1. Y₃AlO₆ (R3), at p = 3 GPa: PBEsol (remark: without LO-TO splitting) ω_max(Γ) 662 cm-1
2. C₈H₅FN₂O₆ (P1̄): LDA (remark: doubtful) hole conductivity effective mass (directional harmonic mean) 8.022 m_e
3. CaMg₂Hf₉C₃ (P3̄m1): MACE-MPA-0 (machine-learned potential) compression modulus 131 GPa
4. SrIn (P6₃/mmc): HSE06 arithmetic mean of the Voigt and Reuss shear moduli 13.45 GPa, VRH Young's modulus 33.39 GPa, total energy with respect to the R3̄m structure 42.65 meV atom⁻¹, Voigt-Reuss-Hill Poisson ratio ν_VRH 0.241, speed of sound (longitudinal, polycrystalline) 3.141 km/s, polycrystalline transverse sound velocity 1.835 km/s
5. C₆H₆F₈O₆ (C2/c): rVV10 conduction-band effective mass 3.33 m_e
6. Ga₃AlTeSe₃ (P3m1), at p = 1 GPa: HSE06+D3 average volume per atom 25.5 Å3/atom
7. CdZn₃S₃Te (R3m): LDA Debye temperature (elastic) 269.1 K
8. Ti5Si3 (P63/mcm): PBEsol near-Fermi-level density of states (DOS, window half-width ≈ 0.4 eV) 0.702 states/eV per atom
9. Pb₄Bi₄Se₅Te₅ (Pm): rev-vdW-DF2 average volume per atom 31.8 Å3/atom
10. cadmium germanium diphosphide (P4̄m2): PBEsol formation energy -0.02 eV per atom [experimental value: CdGeP2 (I-42d): formation enthalpy -97.2 kJ/mol]
11. PtIrCu₂Al₂ (Fmm2): r²SCAN+SOC average volume per atom 14.3 Å3/atom
12. C₄H₆N₄O₃Se₂ (P1̄), -1.6% equibiaxial strain in (100): r²SCAN+D3(BJ)-ATM (remark: doubtful) hole conductivity effective mass (directional harmonic mean) 5.885 m_e
13. AuBiTe (C2/c): r²SCAN+SOC (remark: doubtful: the gap is so narrow that the bands may be crossed or inverted) theoretical minimum vertical band gap 0.521 eV
14. Al₃SbAs₂ (P3̄m1), P3m1 atomic arrangement with 33% mixed pairs: TPSS (remark: doubtful: it includes the strain energy of another functional's geometry) total energy with respect to the P3̄m1 configuration with 33% unlike-atom pairs 2.979 meV atom⁻¹
15. Cr₃Ge (Fm3̄m): PBEsol crystal density 7.968 g/cc, average nearest-neighbor distance 2.492 Å, length of lattice vector a 5.755 Å, avg. NN distance at the Cr site (12 neighbors) 2.620 Å [experimental value: Cr3Ge (cubic, Pm-3n): density 7.28 g/cm³]
16. ZrPd2Sb (P63/mmc): HSE12 near-Fermi-level density of states (DOS, window half-width ≈ 0.2 eV) 0.421 states/eV per atom